transition-state theory on rev-vdW-DF2//r2SCAN+rVV10 gives the reaction O-H* + Ru(EtCp)2 → O-Ru(EtCp)* + EtCpH (Ru(EtCp)2 = bis(ethylcyclopentadienyl)ruthenium) at a full inhibitor layer of (dimethylamino)trimethylsilane (bound by SiMe3(NMe2) + H* → SiC3H9* + C2H7N; 3.4 per nm²), less one molecule per cell, on Si(100)-(2×1) with one Si–OH and one Si–H per dimer and all Si–OH sites along the same edge of the row (cell footprint 1.18 nm², gas pressure set to 10 Pa) (remark: not checked against measurements; a higher saddle may lie on the way; a spectator ligand has slipped on or left its metal; an unconfirmed saddle; with estimated vibrations) a log10 of the surface reaction rate constant relative to the adsorbed state, k in s⁻¹, T = 250 °C of -24.8.
transition-state theory on rev-vdW-DF2//r2SCAN+rVV10 gives the reaction [C5H5N]* + Ru(tmm)(CO)3 → [C5H5N]Ru(tmm)(CO)2* + CO (Ru(tmm)(CO)3 = tricarbonyl(trimethylenemethane)ruthenium) at a full inhibitor layer of pyridine (bound by pyridine → pyridine*; 2.5 per nm²) on clean Ru(0001) (cell footprint 1.57 nm², gas pressure set to 10 Pa) (remark: not checked against measurements; an unconfirmed saddle; with estimated vibrations) a log10 of the surface reaction rate constant relative to the adsorbed state, k in s⁻¹, T = 250 °C of -3.8.
transition-state theory on optB88-vdW//r2SCAN+rVV10 predicts that the reaction O-[C3H9Si]* + Hf(OtBu)4 → O-Hf(OtBu)3* + [C3H9Si]OtBu (Hf(OtBu)4 = tetrakis(tert-butoxo)hafnium) at a full inhibitor layer of (dimethylamino)trimethylsilane (bound by SiMe3(NMe2) + H* → SiC3H9* + C2H7N; 2.5 per nm²) on amorphous HfO2 with 6.7 OH per nm² (1.19 nm² cell, gas at 10 Pa) (remark: not checked against measurements; crowded by its periodic images; one patch of a glass that a learned potential made; with estimated vibrations) has a log10 of the surface reaction rate constant relative to the adsorbed state, k in s⁻¹, T = 250 °C of -10.5.
transition-state theory on ωB97M-V//r2SCAN+rVV10 gives the reaction O-H* + Ru(tmm)(CO)3 → O-Ru(CO)3(tmm·H)* (Ru(tmm)(CO)3 = tricarbonyl(trimethylenemethane)ruthenium) at a full inhibitor layer of butylphosphonic acid (bound by BuPO3H2 + OH* → PC4H10O3* + H2O; 5.4 per nm²) on a-Al2O3 slab with 7.2 surface OH per nm² (cell footprint 1.11 nm², gas pressure set to 10 Pa) (remark: not checked against measurements; a structure isn't fully relaxed; from a constrained structure, not a true saddle; one patch of a glass that a learned potential made; the reference layer relaxed to a lower form; the slab has a lower form; with estimated vibrations) a log10 of the surface reaction rate constant relative to the adsorbed state, k in s⁻¹, T = 250 °C of -119.2.
transition-state theory on HSE06-D3(BJ)//r2SCAN+rVV10 gives the reaction O-H* + SiH3(NSi2H6) → O-SiH2(NSi2H6)* + H2 on a-SiO2 slab with 4.1 surface OH per nm² (cell footprint 1.45 nm², gas pressure set to 10 Pa) (remark: r2SCAN+rVV10 missed its lab check on sticking probabilities; one patch of a glass that a learned potential made; the slab has a lower form; with estimated vibrations) a log10 of the surface reaction rate constant relative to the adsorbed state, k in s⁻¹, T = 250 °C of -3.0.
transition-state theory on optB88-vdW//r2SCAN+rVV10 predicts that the reaction [C4H4N]* + HfCp(NMe2)3 → NMe2* + [C4H4N]Hf(C5H5)(NMe2)2* (HfCp(NMe2)3 = (cyclopentadienyl)tris(dimethylamido)hafnium) at a full inhibitor layer of pyrrole (bound by pyrrole → C4H4N* + ½ H2; 4.0 per nm²) on clean Cu(111) (cell footprint 1.48 nm², gas pressure set to 10 Pa) (remark: not checked against measurements; from a constrained structure, not a true saddle; with estimated vibrations) has a log10 of the surface reaction rate constant relative to the adsorbed state, k in s⁻¹, T = 250 °C of -0.9.
transition-state theory on optB88-vdW//r2SCAN+rVV10 predicts that the reaction Mo(NtBu)2(NMe2)2 → Mo(NtBu)2(NMe2)* + NMe2* (Mo(NtBu)2(NMe2)2 = bis(tert-butylimido)bis(dimethylamido)molybdenum) at a full inhibitor layer of (dimethylamino)trimethylsilane (bound by SiMe3(NMe2) → SiC5H14N* + ½ H2; 2.0 per nm²) on clean Mo(110) (cell footprint 1.54 nm², gas pressure set to 10 Pa) (remark: not checked against measurements; the inhibitors move aside, over an unknown barrier; with estimated vibrations) has a log10 of the surface reaction rate constant relative to the adsorbed state, k in s⁻¹, T = 250 °C of -10.1.
transition-state theory on optB88-vdW//r2SCAN+rVV10 gives the reaction Mo(C6H6)2 → Mo(C6H6)* + C6H6 on β-Si3N4(0001) with 6.0 × 10¹⁴ cm⁻² OH and 6.0 × 10¹⁴ cm⁻² NH (cell footprint 1.50 nm², gas pressure set to 10 Pa) (remark: r2SCAN+rVV10 missed its lab check on sticking probabilities; a lower path may exist; an upper limit; from a constrained structure, not a true saddle; the slab has a lower form; with estimated vibrations) a log10 of the surface reaction rate constant relative to the adsorbed state, k in s⁻¹, T = 250 °C of -13.9.
transition-state theory on optB88-vdW//r2SCAN+rVV10 predicts that the reaction SiH3(NSi2H6) → SiH3* + NSi2H6* on clean W(110) (cell footprint 1.13 nm², gas pressure set to 10 Pa) (remark: r2SCAN+rVV10 missed its lab check on sticking probabilities; with estimated vibrations) has a log10 of the surface reaction rate constant relative to the adsorbed state, k in s⁻¹, T = 250 °C of 8.0.
transition-state theory on optB88-vdW//r2SCAN+rVV10 gives the reaction Ru(tmm)(CO)3 → C7H5O3Ru* + H* (by C-H scission; Ru(tmm)(CO)3 = tricarbonyl(trimethylenemethane)ruthenium) at a full inhibitor layer of acetylacetone (enol) (bound by Hacac → C5H7O2* + ½ H2; 2.4 per nm²) on clean Pt(111) (cell footprint 1.67 nm², gas pressure set to 10 Pa) (remark: not checked against measurements; with estimated vibrations) a log10 of the surface reaction rate constant relative to the adsorbed state, k in s⁻¹, T = 250 °C of -15.8.
transition-state theory on optB88-vdW//r2SCAN+rVV10 predicts that the reaction [C2H5O]* + RuCp2 → C5H5* + [C2H5O]Ru(C5H5) (RuCp2 = bis(cyclopentadienyl)ruthenium) at a full inhibitor layer of ethanol (bound by EtOH → C2H5O* + ½ H2; 6.7 per nm²), less one molecule per cell, on bare TiN(100) (1.78 nm² cell, gas at 10 Pa) (remark: not checked against measurements; a lower path may exist; from a constrained structure, not a true saddle; its electronic state is in doubt; with estimated vibrations) has a log10 of the surface reaction rate constant relative to the adsorbed state, k in s⁻¹, T = 250 °C of -31.8.
transition-state theory on rev-vdW-DF2//r2SCAN+rVV10 gives the reaction Ru(tmm)(CO)3 → C7H5O3Ru* + H* (by C-H scission; Ru(tmm)(CO)3 = tricarbonyl(trimethylenemethane)ruthenium) on disordered RuO2 layer on Ru(0001), with 3.8 OH per nm² (a model of ruthenium's native oxide) (cell footprint 1.57 nm², gas pressure set to 10 Pa) (remark: this method missed its lab check on sticking probabilities; includes a change of the surface's moments; its electronic state is in doubt; one patch of a glass that a learned potential made; the adsorbed molecule has a nearly broken bond; with estimated vibrations) a log10 of the surface reaction rate constant relative to the adsorbed state, k in s⁻¹, T = 250 °C of 4.0.
transition-state theory on optB88-vdW//r2SCAN+rVV10 gives the reaction Ru(PhEt)(Et-chd·H)* + H2 → RuH(PhEt)* + Et-chd·H2 on noncrystalline TiO2 having OH at an areal density of 4.1 per nm², plus the surface species produced by O-H* + Ru(PhEt)(Et-chd) → O-Ru(PhEt)(Et-chd·H)* (cell footprint 1.46 nm², gas pressure set to 10 Pa) (remark: not checked against measurements; a higher saddle may lie on the way; a lower path may exist; one patch of a glass that a learned potential made; the precursor's own reaction is doubtful; the saddle may be that of another motion; with estimated vibrations) a log10 of the surface reaction rate constant relative to the adsorbed state, k in s⁻¹, T = 250 °C of -0.5.
transition-state theory on ωB97M-V//r2SCAN+rVV10 predicts that the reaction O-[C4H13NSi]* + MoO2Cl2 → O-MoOCl2(O[C4H13NSi])* at a full inhibitor layer of bis(dimethylamino)dimethylsilane (bound by SiMe2(NMe2)2 + 2 H* → SiC4H13N* + C2H7N; 2.0 per nm²), less one molecule per cell, on amorphous WO3 with an OH density of 4.1 nm⁻², as a model of native W oxide (cell footprint 1.46 nm², gas pressure set to 10 Pa) (remark: not checked against measurements; one patch of a glass that a learned potential made; with estimated vibrations) has a log10 of the surface reaction rate constant relative to the adsorbed state, k in s⁻¹, T = 400 °C of -0.8.